Simulation summary

Compound & Space group & System & Method & Remark & Result \\
\hline
2H-AlN & - & complex of a Zr dopant on an Al site and an Y dopant on an Al site (Zr$_{\mathrm{Al}}$–Y$_{\mathrm{Al}}$), net charge 0, electron spin 1/2, roughly Cs local symmetry & hybrid DFT (HSE06) & - & sum of Al atomic spin populations 0.13 electrons; sum of N atomic spin populations 0.24 electrons; sum of Y atomic spin populations 0.10 electrons; sum of Zr atomic spin populations 0.53 electrons \\
α-Al$_2$O$_3$ & R$\bar{3}$c & complex of a F dopant on an O site and a C dopant on an O site (F$_{\mathrm{O}}$–C$_{\mathrm{O}}$), q = +1, S = 1, approximate C1 symmetry & DD-PBE0 on HSE06 geometries & the ground state is unsure & sum of Al atomic spin populations 0.21 electrons; sum of C atomic spin populations 1.44 electrons; sum of F atomic spin populations 0.00 electrons; sum of O atomic spin populations 0.35 electrons \\